Relaxed structures from a DFT study of a Si vacancy near the interface of HfO2/SiO2 on Si(110)

They can include metastable forms and reference structures, such as a clean host or a free molecule. Learned potentials proposed many of the starting structures, and made any amorphous part.

A periodic cell (H4Hf34O130Si121, charge +2), relaxed in r2SCAN:
289
Lattice="10.8885 0 0 0 11.549 0 -0.6497 0.8591 35.8661" pbc="T T T"
Si 2.402 5.856 0.13
Si 8.008 5.897 0.218
Si 6.673 7.868 0.151
Si 1.128 7.887 0.286
Si 2.405 9.898 0.306
Si 7.895 9.928 0.286
Si 2.499 2.094 0.372
Si 6.772 3.856 0.388
Si 1.088 3.951 0.446
Si 6.513 0.283 0.478
Si 0.911 0.278 0.555
Si 8.171 1.928 0.663
Si 3.903 5.935 2.043
Si 5.266 7.883 2.087
Si 5.312 4.024 2.239
Si 9.275 5.872 2.236
Si 3.832 9.78 2.185
Si 5.149 0.166 2.333
O 0.146 0.633 2.346
Si 3.877 2.136 2.279
Si 10.723 7.798 2.274
Si 9.059 9.45 2.28
Si 10.729 3.99 2.396
Si 9.648 1.921 2.467
Si 1.073 0.305 3.939
Si 2.585 5.997 4.079
Si 6.556 7.827 4.079
Si 2.416 9.859 4.066
Si 6.594 0.159 4.193
Si 8.054 2.012 4.241
Si 2.507 2.163 4.175
Si 6.674 3.977 4.155
Si 7.968 5.938 4.174
Si 1.155 7.879 4.199
Si 1.2 4.109 4.27
Si 7.919 9.768 4.253
Si 10.66 0.195 5.952
Si 3.912 5.953 6.042
Si 5.199 7.916 6.024
Si 3.825 9.852 6.029
Si 5.237 0.188 6.105
Si 3.883 2.108 6.099
Si 5.278 4.012 6.071
Si 9.315 5.965 6.106
Si 10.702 7.867 6.127
Si 9.334 9.79 6.125
Si 9.334 2.12 6.193
Si 10.698 4.057 6.178
Si 1.187 11.733 7.875
Si 6.589 0.195 8.036
Si 2.532 2.117 8.02
Si 6.593 4.038 8.026
Si 2.564 5.946 8.031
Si 7.931 5.982 8
Si 1.202 7.884 8.027
Si 6.55 7.905 7.962
Si 2.54 9.815 8.011
Si 7.941 9.806 8.038
Si 7.959 2.121 8.101
Si 1.177 4.045 8.103
Si 10.666 11.718 9.764
Si 9.366 5.995 9.872
Si -0.165 7.902 9.942
Si 5.212 7.886 9.908
Si 9.32 9.811 9.945
Si 3.851 2.129 9.983
Si 9.372 2.114 9.998
Si 5.27 4.019 9.974
Si 10.692 4.068 10.042
Si 3.884 5.929 10.004
Si 3.868 9.825 9.991
Si 5.231 11.745 9.955
Si 6.672 7.881 11.737
Si 1.081 11.726 11.68
Si 2.326 2.159 11.809
Si 6.82 4.017 11.776
Si 8.059 5.992 11.78
Si 6.631 11.768 11.841
Si 1.208 7.867 11.859
Si 2.491 9.838 11.942
Si 8.012 9.82 11.921
Si 8.082 2.049 11.971
Si 2.516 5.933 11.97
Si 0.989 4.073 12.112
Si 5.341 4.079 13.509
Si 5.119 0.431 13.603
Si 3.779 2.338 13.577
Si 5.374 7.999 13.657
Si 4.067 9.913 13.741
Si -0.153 11.725 13.66
Si 4.036 6.007 13.791
Si 9.247 5.998 13.795
Si -0.1 7.779 13.783
Si 9.472 9.697 13.833
Si 9.191 1.899 14.111
Si 10.415 3.993 14.162
O 1.217 0.354 14.611
H 5.823 0.736 14.851
H 8.243 6.212 14.876
O 6.371 8.348 14.903
O 3.242 2.782 15.098
O 5.595 3.939 15.169
O 0.815 7.794 15.173
O 3.477 5.463 15.268
O 8.745 9.345 15.271
O 8.219 1.466 15.382
O 3.851 9.643 15.355
O 0.233 4.241 15.647
Si 4.073 4.018 15.843
Si 7.26 9.232 15.93
O 6.826 10.794 16.083
Si 1.254 11.559 16.19
O 0.43 10.17 16.293
Si 7.606 0.576 16.634
Si 0.892 8.639 16.551
O 2.712 11.358 16.842
Si 3.429 9.902 16.886
O 0.524 1.162 16.989
Si -0.132 4.509 17.202
O 2.38 8.692 17.184
O 7.16 8.479 17.33
O 4.025 3.905 17.423
O 9.4 5.391 17.353
O 6.53 1.421 17.522
O 8.794 11.64 17.619
O -0.106 8.075 17.656
O 10.428 3.166 18.027
O 1.067 5.271 17.979
O 4.504 9.924 18.088
Si 0.496 1.929 18.396
O 7.05 5.896 18.634
Si 8.639 5.762 18.714
O 1.949 2.32 19.009
Si 6.517 1.819 19.11
O 8.981 7.339 19.167
Hf 6.853 7.942 19.189
Si 10.473 8.027 19.227
O 7.303 3.19 19.331
Hf 3.658 3.724 19.367
Hf 9.127 11.153 19.499
O -0.092 1.008 19.627
Si 1.263 5.569 19.589
O 4.78 7.924 19.675
Si 4.223 9.497 19.657
O 5.011 2.065 19.755
O 2.849 5.59 19.825
O 7.715 9.642 19.849
O 7.274 0.633 19.964
O 0.609 7.019 19.951
O 10.38 9.463 19.966
O 9 4.995 20.095
O 2.73 9.811 20.136
O 0.585 4.401 20.472
O 5.03 4.787 20.518
Hf 7.007 4.557 20.744
O 5.232 10.162 20.727
O 6.716 6.728 21.016
Hf 1.622 1.47 21.088
O 3.005 2.968 21.149
Hf 4.506 6.653 21.436
O 9.041 11.311 21.537
Hf 6.919 10.775 21.596
O 3.192 12.04 21.792
Hf 10.117 4.682 21.936
Hf 4.606 2.111 21.994
O 3.102 7.977 22.035
O 0.731 11.206 22.005
O 6.412 3.064 22.071
O 9.57 7.45 22.087
Hf 10.008 9.441 22.228
Hf 2.508 10.007 22.157
O 7.795 9.208 22.549
O 8.098 5.04 22.553
O 5.688 12.022 22.647
O 9.475 2.882 22.686
O 3.421 5.588 22.817
Hf 7.757 7.143 22.82
O 1.043 2.157 22.856
O 0.544 5.563 23.009
O 0.96 8.796 22.962
O 5.622 7.417 23.11
Hf 10.157 0.885 23.258
Hf 1.799 6.998 23.477
O 3.781 2.891 23.739
Hf 7.61 2.935 23.763
O 3.827 10.043 23.764
O 9.767 10.474 23.898
O 8.274 1.006 23.95
O 6.011 4.717 24.446
Hf 4.041 4.834 24.544
Hf 4.905 8.51 24.63
Hf 5.034 11.696 24.608
O 6.34 10.137 24.654
O 6.082 1.91 24.825
Hf 1.936 2.284 24.768
O 8.363 6.837 24.781
O 3.347 7.148 24.86
O 0.217 1.12 25.041
O 3.187 0.775 25.298
O 2.1 4.271 25.289
O 0.684 6.83 25.397
Hf 8.325 10.563 25.461
O 8.001 3.557 25.655
Hf 7.187 5.486 26.009
O 5.881 7.101 26.014
O 9.858 9.336 26.11
Hf 9.826 7.431 26.167
O 4.537 9.259 26.617
O 8.874 12.061 26.556
O 3.909 5.424 26.657
O 5.36 11.823 26.678
Hf 6.52 2.366 26.771
Hf 1.766 5.681 26.812
O 1.628 2.038 26.914
O 7.422 9.764 27.091
Hf -0.084 12.06 27.094
O 4.454 2.556 27.221
O 8.612 6.171 27.344
Hf 3.301 0.796 27.438
O 6.258 4.312 27.39
O 1.768 10.841 27.413
Hf 4.468 7.35 27.468
O 0.166 4.67 27.59
O 2.458 7.556 27.643
Hf 5.778 10.193 27.93
O -0.11 7.439 28.037
Hf 1.146 9.065 28.307
Hf 4.432 4.189 28.414
O -0.393 1.752 28.538
O 2.49 4.554 28.48
O 6.894 1.785 28.603
O -0.441 10.502 28.602
Hf 1.076 3.045 28.714
Hf 9.791 5.67 28.974
O 4.911 6.069 29.043
O 5.35 8.512 28.967
O 4.353 11.445 29.047
O 2.663 1.824 29.3
O 8.054 11.333 29.664
O 8.309 4.575 29.755
Si 9.505 10.664 29.914
Si 7.349 1.201 30.021
O 1.779 9.051 30.131
O 0.239 4.349 30.152
O 4.721 3.299 30.318
O 9.165 9.185 30.366
Hf 4.141 1.145 30.615
Hf 5.352 7.221 30.644
O 9.765 6.74 30.659
O 8.393 2.161 30.793
O 6.061 0.935 30.957
O 7.225 7.484 31.036
Si 8.216 3.744 31.127
O 10.321 11.47 31.065
Si 8.776 7.877 31.194
O 4.033 8.434 31.439
Si 2.441 8.544 31.529
O 0.475 2.321 31.667
Si 0.095 3.91 31.711
Si 5.218 4.052 31.71
O 4.82 5.591 31.74
O 6.817 3.931 31.918
O 1.822 7.087 31.9
Si -0.163 0.935 32.228
O 9.442 4.111 32.157
O 3.359 11.795 32.212
O 1.159 4.669 32.674
O 4.445 3.076 32.802
O 8.961 8.297 32.758
O 2.055 9.529 32.761
Si 1.336 6.214 33.146
Si 2.338 11.054 33.209
O 0.928 11.832 33.219
O 9.534 1.241 33.275
O -0.121 6.643 33.683
Si 9.571 7.632 34.059
Si 4.367 2.95 34.411
O 2.325 6.418 34.453
Si 9.242 1.124 34.841
H 5.139 8.708 34.812
O 2.688 11.022 34.827
O 5.095 1.593 34.947
O 2.809 2.898 34.894
O 8.442 6.779 34.858
O 5.144 4.257 35.004
O 10.172 8.802 35.017
O 8.39 11.294 35.074
O 8.385 2.472 35.155
H -0.546 4.636 35.211

A periodic cell (H4Hf34O130Si121, charge +2), relaxed in r2SCAN:
289
Lattice="10.8885 0 0 0 11.549 0 -0.6497 0.8591 35.8661" pbc="T T T"
Si 6.671 7.939 0.118
Si 2.381 5.826 0.155
Si 7.994 5.974 0.235
Si 2.791 9.492 0.224
Si 6.708 3.974 0.286
Si 1.049 7.865 0.286
Si 7.844 10.002 0.276
O 0.068 0.215 0.371
Si 6.462 0.367 0.413
Si 2.696 2.479 0.41
Si 0.921 3.945 0.43
Si 8.028 2.077 0.579
Si 10.552 0.168 2.028
Si 3.861 5.947 2.066
Si 5.287 7.864 2.078
Si 5.311 4.073 2.211
Si 9.247 5.974 2.248
Si 9.18 9.82 2.24
Si 5.183 0.195 2.313
Si 10.619 7.92 2.26
Si 3.891 9.795 2.256
Si 3.909 2.149 2.356
Si 10.59 4.039 2.401
Si 9.303 2.104 2.478
Si 1.137 0.178 3.939
Si 2.52 5.983 4.085
Si 6.534 7.885 4.115
Si 2.473 9.792 4.143
Si 6.559 0.177 4.223
Si 2.446 2.137 4.181
Si 1.137 4.086 4.235
Si 6.573 4.06 4.205
Si 7.923 5.984 4.18
Si 1.113 7.881 4.16
Si 7.904 9.797 4.197
Si 7.887 2.113 4.304
Si 10.662 0.183 5.936
Si 5.193 7.886 6.048
Si 5.188 0.189 6.116
Si 3.836 2.118 6.093
Si 5.19 4.05 6.098
Si 3.832 5.973 6.068
Si 9.284 5.979 6.11
Si 10.666 7.886 6.107
Si 3.842 9.811 6.083
Si 9.293 9.808 6.097
Si 9.308 2.114 6.165
Si 10.654 4.058 6.163
Si 1.143 11.735 7.882
Si 6.56 0.198 8.031
Si 2.489 2.119 8.018
Si 6.567 4.036 8.017
Si 2.504 5.96 8.043
Si 7.914 5.973 8.012
Si 1.152 7.896 8.026
Si 6.543 7.89 7.978
Si 2.503 9.819 8.023
Si 7.912 9.809 8.024
Si 7.94 2.116 8.088
Si 1.135 4.048 8.097
Si 10.633 11.722 9.769
Si 9.345 5.988 9.881
Si 5.186 7.884 9.91
Si 10.678 7.911 9.937
Si 9.283 9.817 9.94
Si 3.821 2.131 9.975
Si 9.34 2.112 9.994
Si 5.245 4.017 9.967
Si 10.662 4.063 10.039
Si 3.857 5.927 10.001
Si 3.841 9.824 9.992
Si 5.202 11.748 9.95
Si 6.647 7.875 11.74
Si 1.061 11.726 11.675
Si 2.305 2.161 11.809
Si 6.794 4.012 11.773
Si 8.03 5.988 11.783
Si 1.182 7.864 11.842
Si 6.601 11.768 11.836
Si 2.461 9.839 11.936
Si 7.976 9.823 11.914
Si 8.054 2.049 11.966
Si 2.49 5.937 11.962
Si 0.97 4.069 12.101
Si 5.308 4.082 13.498
Si 5.088 0.427 13.598
Si 3.762 2.331 13.575
Si 5.342 8 13.652
Si 4.043 9.908 13.725
Si -0.172 11.719 13.654
Si 4.016 6.003 13.784
Si 9.226 5.996 13.795
Si -0.124 7.78 13.764
Si 9.449 9.694 13.815
Si 9.18 1.896 14.099
Si 10.398 3.994 14.151
O 1.202 11.882 14.605
H 5.816 0.695 14.842
H 8.227 6.217 14.878
O 6.337 8.347 14.905
O 3.219 2.781 15.096
O 5.574 3.935 15.159
O 0.801 7.804 15.151
O 3.457 5.466 15.267
O 8.724 9.341 15.255
O 3.82 9.651 15.343
O 8.207 1.461 15.373
O 0.231 4.233 15.635
Si 4.054 4.019 15.83
Si 7.244 9.225 15.917
O 6.815 10.785 16.095
Si 1.239 11.552 16.185
O 0.407 10.168 16.309
Si 0.878 8.635 16.536
Si 7.6 0.571 16.621
Si 3.412 9.896 16.874
O 2.691 11.352 16.852
O 0.514 1.168 16.974
Si -0.121 4.506 17.189
O 2.365 8.684 17.174
O 9.413 5.39 17.348
O 7.161 8.462 17.318
O 4.017 3.905 17.414
O 6.527 1.417 17.513
O -0.114 8.054 17.638
O 8.791 11.642 17.61
O 10.435 3.17 18.028
O 1.082 5.262 17.968
O 4.497 9.91 18.07
Si 0.498 1.926 18.383
O 7.059 5.88 18.627
Si 8.649 5.75 18.707
O 1.953 2.31 18.999
Si 6.524 1.812 19.097
O 8.985 7.328 19.166
Hf 6.862 7.929 19.171
Si 10.476 8.018 19.209
O 7.312 3.18 19.322
Hf 3.658 3.718 19.35
Hf 9.133 11.149 19.482
O -0.086 1.002 19.616
Si 1.274 5.569 19.576
Si 4.225 9.484 19.637
O 5.016 2.058 19.743
O 4.789 7.912 19.662
O 2.862 5.59 19.819
O 7.719 9.636 19.829
O 0.618 7.018 19.936
O 10.383 9.455 19.949
O 7.28 0.626 19.954
O 9.01 4.983 20.09
O 2.731 9.788 20.121
O 0.6 4.402 20.463
O 5.037 4.768 20.508
Hf 7.018 4.546 20.733
O 5.232 10.153 20.708
O 6.723 6.709 21.003
Hf 1.63 1.459 21.068
O 3.008 2.959 21.137
Hf 4.513 6.636 21.409
O 9.047 11.297 21.527
Hf 6.926 10.756 21.57
O 3.202 12.027 21.763
Hf 10.131 4.672 21.925
Hf 4.619 2.097 21.958
O 3.114 7.965 22.03
O 0.739 11.193 21.993
O 6.422 3.054 22.061
O 9.581 7.43 22.072
Hf 2.515 9.995 22.135
Hf 10.014 9.421 22.206
O 8.113 5.025 22.549
O 7.801 9.186 22.518
O 5.707 12.018 22.624
O 9.489 2.863 22.668
O 1.052 2.139 22.844
O 3.43 5.578 22.806
Hf 7.768 7.127 22.806
O 0.967 8.782 22.946
O 0.556 5.554 23.003
O 5.632 7.396 23.086
Hf 10.168 0.865 23.242
Hf 1.811 6.991 23.467
O 3.799 2.868 23.719
Hf 7.628 2.925 23.748
O 3.849 10.046 23.729
O 9.769 10.443 23.887
O 8.296 0.992 23.957
O 6.031 4.705 24.428
Hf 4.059 4.798 24.511
Hf 4.916 8.506 24.584
O 6.366 10.133 24.63
Hf 5.058 11.692 24.578
Hf 1.944 2.26 24.746
O 6.107 1.905 24.82
O 8.377 6.858 24.779
O 3.352 7.159 24.855
O 0.232 1.092 25.03
O 3.209 0.766 25.279
O 2.105 4.249 25.258
O 0.671 6.817 25.399
Hf 8.354 10.561 25.452
O 8.03 3.552 25.635
Hf 7.205 5.48 25.989
O 5.893 7.089 25.982
Hf 9.831 7.454 26.174
O 9.927 9.373 26.152
O 3.922 5.395 26.613
O 4.537 9.256 26.558
O 5.384 11.809 26.645
O 8.887 12.058 26.557
Hf 6.571 2.339 26.764
Hf 1.768 5.647 26.778
O 1.648 2.026 26.901
O 7.448 9.729 27.071
Hf -0.069 12.046 27.092
O 4.5 2.525 27.229
O 8.626 6.16 27.334
Hf 3.315 0.781 27.408
O 6.297 4.285 27.375
Hf 4.448 7.342 27.4
O 1.792 10.826 27.38
O 0.177 4.657 27.59
O 2.44 7.527 27.598
Hf 5.783 10.176 27.866
O -0.13 7.444 28.052
Hf 1.148 9.054 28.275
Hf 4.459 4.19 28.368
O -0.375 1.755 28.527
O 2.511 4.539 28.453
O 6.995 1.691 28.57
Hf 1.105 3.03 28.711
O -0.357 10.547 28.672
O 5.288 8.523 28.906
Hf 9.802 5.654 28.963
O 4.941 6.076 28.973
O 4.39 11.432 29.009
O 2.685 1.803 29.29
O 8.326 4.553 29.755
O 8.162 11.286 29.774
Si 7.429 1.161 30.018
Si 9.639 10.687 30.021
O 1.84 9.002 30.079
O 0.266 4.326 30.155
O 4.786 3.293 30.258
O 9.428 9.19 30.493
Hf 4.204 1.131 30.561
Hf 5.4 7.243 30.556
O 9.782 6.697 30.671
O 8.444 2.143 30.803
O 7.281 7.598 30.826
O 6.114 0.928 30.925
Si 8.251 3.722 31.129
Si 8.825 7.877 31.168
O -0.472 11.508 31.192
O 4.082 8.411 31.422
Si 2.49 8.506 31.477
Si 5.264 4.061 31.643
O 0.557 2.335 31.725
Si 0.127 3.907 31.719
O 4.907 5.607 31.659
O 6.847 3.895 31.922
O 1.871 7.061 31.89
O 9.472 4.097 32.162
O 3.502 11.719 32.161
Si -0.022 0.959 32.354
O 4.42 3.125 32.727
O 1.174 4.679 32.69
O 2.075 9.503 32.694
O 8.83 8.202 32.768
Si 1.34 6.225 33.138
Si 2.47 10.994 33.14
O 1.135 11.862 33.272
O 9.765 1.291 33.482
O -0.123 6.668 33.642
Si 9.554 7.624 34.046
Si 4.356 3.083 34.333
O 2.295 6.425 34.478
H 5.103 8.728 34.809
O 2.909 10.845 34.762
O 4.978 1.704 34.916
O 2.789 3.13 34.863
O 5.073 4.432 34.88
O 8.507 6.773 34.942
O 10.196 8.837 34.937
Si 9.213 1.158 34.966
O 8.3 11.355 35.011
H -0.533 4.585 35.073
O 8.37 2.531 35.183

A periodic cell (H4Hf34O130Si121, charge +2), relaxed in r2SCAN:
289
Lattice="10.8885 0 0 0 11.549 0 -0.6497 0.8591 35.8661" pbc="T T T"
O 10.785 0.09 0.064
Si 2.388 5.823 0.142
Si 8.013 5.934 0.218
Si 6.63 7.867 0.188
Si 7.793 9.95 0.246
Si 1.17 7.892 0.286
Si 2.576 9.82 0.318
Si 6.742 3.908 0.357
Si 6.46 0.329 0.506
Si 2.548 2.106 0.462
Si 1.065 3.915 0.477
Si 8.105 1.976 0.621
Si 1.261 0.15 0.964
Si 3.889 5.94 2.062
Si 9.272 5.944 2.244
Si 5.3 7.844 2.152
Si 9.078 9.54 2.208
Si 3.913 9.742 2.24
Si 3.935 2.197 2.329
Si 5.349 4.071 2.26
Si 10.74 7.875 2.259
Si 5.142 0.189 2.377
Si 10.696 4.025 2.418
Si 9.426 2.091 2.512
Si 1.083 0.27 3.634
Si 2.572 5.992 4.087
Si 6.583 7.855 4.125
Si 2.474 9.852 4.095
Si 6.594 0.192 4.213
Si 2.487 2.14 4.153
Si 6.627 4.084 4.211
Si 7.999 5.978 4.205
Si 1.169 7.903 4.195
Si 7.935 9.804 4.208
Si 7.95 2.114 4.282
Si 1.196 4.1 4.274
Si 10.71 0.195 5.823
Si 5.212 7.911 6.045
Si 5.235 0.196 6.119
Si 3.858 2.112 6.083
Si 5.231 4.035 6.1
Si 3.882 5.983 6.063
Si 9.344 5.98 6.126
Si 10.715 7.887 6.121
Si 9.355 9.817 6.082
Si 3.841 9.853 6.054
Si 9.354 2.121 6.155
Si 10.706 4.058 6.183
Si 1.17 0.198 7.816
Si 6.597 0.205 8.034
Si 2.531 2.118 8.014
Si 6.6 4.042 8.017
Si 2.55 5.961 8.041
Si 7.944 5.982 8.005
Si 1.2 7.911 8.031
Si 6.569 7.914 7.968
Si 2.547 9.832 8.02
Si 7.96 9.819 8.01
Si 7.984 2.115 8.083
Si 1.178 4.05 8.113
Si 10.672 11.723 9.736
Si 9.371 6.001 9.882
Si -0.163 7.911 9.943
Si 5.223 7.895 9.909
Si 9.32 9.823 9.933
Si 3.854 2.132 9.976
Si 9.373 2.122 9.995
Si 5.279 4.018 9.971
Si 10.7 4.067 10.048
Si 3.892 5.94 9.999
Si 3.874 9.838 9.996
Si 5.244 11.751 9.957
Si 6.676 7.89 11.741
Si 1.083 11.73 11.661
Si 2.334 2.158 11.802
Si 6.822 4.026 11.777
Si 8.065 5.998 11.788
Si 6.633 11.777 11.847
Si 1.214 7.873 11.857
Si 2.501 9.842 11.946
Si 8.02 9.827 11.915
Si 8.089 2.052 11.973
Si 2.528 5.934 11.97
Si 0.998 4.076 12.116
Si 5.341 4.077 13.508
Si 5.123 0.434 13.611
Si 3.778 2.34 13.577
Si 5.38 8.001 13.661
Si 4.072 9.918 13.749
Si -0.143 11.725 13.65
Si 4.04 6.012 13.796
Si 9.252 6 13.8
Si -0.09 7.777 13.783
Si 9.478 9.699 13.827
Si 9.199 1.901 14.109
Si 10.427 3.995 14.163
O 1.224 0.353 14.603
H 5.819 0.75 14.863
H 8.255 6.211 14.886
O 6.379 8.349 14.905
O 3.242 2.783 15.097
O 5.595 3.94 15.167
O 0.823 7.799 15.172
O 3.48 5.464 15.268
O 8.753 9.345 15.264
O 8.229 1.465 15.379
O 3.866 9.639 15.362
O 0.241 4.243 15.648
Si 4.074 4.018 15.845
Si 7.27 9.234 15.931
O 6.836 10.797 16.077
Si 1.261 11.562 16.184
O 0.436 10.174 16.291
Si 7.616 0.577 16.634
Si 0.898 8.644 16.553
O 2.721 11.361 16.833
Si 3.437 9.905 16.89
O 0.534 1.169 16.98
Si -0.126 4.509 17.203
O 2.386 8.697 17.186
O 7.171 8.482 17.33
O 4.029 3.904 17.423
O 9.405 5.389 17.351
O 6.54 1.421 17.52
O 8.803 11.639 17.616
O -0.1 8.077 17.655
O 10.433 3.163 18.025
O 1.072 5.271 17.978
O 4.511 9.929 18.092
Si 0.503 1.927 18.393
O 7.055 5.897 18.63
Si 8.643 5.761 18.713
O 1.955 2.318 19.007
Si 6.523 1.818 19.11
O 8.988 7.338 19.164
Hf 6.858 7.941 19.192
Si 10.478 8.026 19.226
O 7.309 3.189 19.33
Hf 3.665 3.723 19.37
Hf 9.132 11.15 19.5
O -0.085 1.003 19.62
Si 1.268 5.567 19.59
O 4.785 7.923 19.673
Si 4.229 9.497 19.66
O 5.016 2.064 19.753
O 2.855 5.588 19.824
O 7.722 9.64 19.849
O 0.615 7.018 19.95
O 7.279 0.631 19.962
O 10.386 9.462 19.964
O 9.004 4.994 20.093
O 2.736 9.812 20.137
O 0.589 4.399 20.47
O 5.035 4.787 20.517
Hf 7.012 4.555 20.744
O 5.24 10.158 20.73
O 6.723 6.728 21.014
Hf 1.627 1.466 21.087
O 3.011 2.966 21.147
Hf 4.512 6.653 21.439
O 9.047 11.309 21.536
Hf 6.926 10.774 21.6
O 3.197 12.039 21.794
Hf 10.121 4.679 21.935
Hf 4.609 2.112 22
O 3.107 7.976 22.032
O 0.737 11.204 22.004
O 6.416 3.063 22.07
O 9.575 7.448 22.087
Hf 10.015 9.44 22.23
Hf 2.513 10.005 22.159
O 8.102 5.038 22.55
O 7.802 9.207 22.551
O 5.692 12.02 22.646
O 9.479 2.881 22.686
O 3.426 5.586 22.815
Hf 7.763 7.14 22.821
O 1.047 2.157 22.852
O 0.549 5.559 23.007
O 0.966 8.793 22.962
O 5.628 7.414 23.109
Hf 10.162 0.884 23.259
Hf 1.803 6.994 23.477
O 3.784 2.893 23.738
Hf 7.612 2.931 23.764
O 3.83 10.038 23.766
O 8.276 1.003 23.943
O 9.775 10.474 23.898
O 6.013 4.713 24.448
Hf 4.044 4.838 24.548
Hf 4.912 8.506 24.634
Hf 5.035 11.692 24.607
O 6.344 10.133 24.651
O 6.084 1.906 24.821
Hf 1.94 2.285 24.768
O 8.367 6.826 24.781
O 3.354 7.141 24.855
O 0.221 1.122 25.038
O 3.189 0.775 25.292
O 2.105 4.272 25.292
O 0.692 6.824 25.395
Hf 8.33 10.556 25.461
O 8.003 3.551 25.656
Hf 7.191 5.479 26.013
O 5.885 7.096 26.014
O 9.855 9.321 26.105
Hf 9.831 7.418 26.167
O 8.885 12.055 26.55
O 4.543 9.254 26.618
O 3.913 5.422 26.662
O 5.359 11.82 26.674
Hf 6.515 2.362 26.77
Hf 1.769 5.68 26.82
O 1.63 2.037 26.912
O 7.424 9.768 27.092
Hf -0.077 12.059 27.094
O 4.453 2.557 27.22
O 8.616 6.163 27.347
Hf 3.301 0.794 27.435
O 6.26 4.307 27.394
O 1.774 10.838 27.407
Hf 4.477 7.346 27.473
O 0.169 4.666 27.595
O 2.467 7.554 27.64
Hf 5.781 10.192 27.931
O -0.1 7.428 28.033
Hf 1.149 9.059 28.303
Hf 4.434 4.186 28.422
O -0.39 1.749 28.537
O 2.492 4.555 28.488
O 6.891 1.768 28.595
O -0.431 10.501 28.598
Hf 1.077 3.042 28.717
Hf 9.792 5.664 28.983
O 4.922 6.066 29.047
O 5.365 8.508 28.968
O 4.352 11.439 29.041
O 2.666 1.822 29.294
O 8.07 11.336 29.668
O 8.296 4.589 29.767
Si 9.518 10.66 29.915
Si 7.352 1.198 30.018
O 1.778 9.026 30.126
O 0.229 4.33 30.159
O 4.718 3.296 30.325
O 9.162 9.177 30.34
Hf 4.143 1.138 30.609
Hf 5.365 7.22 30.649
O 9.774 6.74 30.661
O 8.388 2.17 30.78
O 6.063 0.929 30.952
Si 8.206 3.746 31.134
O 7.236 7.486 31.064
O -0.544 11.451 31.068
Si 8.789 7.882 31.195
O 4.033 8.423 31.433
Si 2.44 8.526 31.527
O 0.469 2.306 31.686
Si 0.085 3.893 31.722
Si 5.209 4.052 31.719
O 4.823 5.594 31.739
O 6.807 3.921 31.93
O 1.827 7.07 31.911
Si -0.154 0.912 32.246
O 9.433 4.105 32.164
O 3.357 11.781 32.191
O 1.146 4.66 32.68
O 9.004 8.328 32.748
O 2.049 9.518 32.748
O 4.418 3.096 32.815
O 9.506 1.215 33.246
Si 1.332 6.201 33.156
Si 2.349 11.038 33.202
O 0.941 11.818 33.235
O -0.122 6.643 33.698
Si 9.599 7.673 34.06
Si 4.319 2.996 34.425
O 2.318 6.392 34.468
Si 9.018 1.085 34.749
O 2.78 10.972 34.797
O 2.768 2.935 34.919
O 8.454 6.852 34.87
H 5.052 8.69 34.883
O 8.105 11.284 34.867
O 5.042 1.644 34.977
O 5.068 4.329 35.004
O 10.23 8.845 35.001
O 8.231 2.469 35.076
H -0.541 4.584 35.22
